Computed values

## COS adsorbed on the clean Rh(111) surface, non-dissociative adsorption, θ = 1.01 nm⁻²
vdW-DF2 results
remark: at best metastable, as a reacted form is lower in r2SCAN+rVV10
shortest bond from adsorbate S to surface Rh: 2.53 Å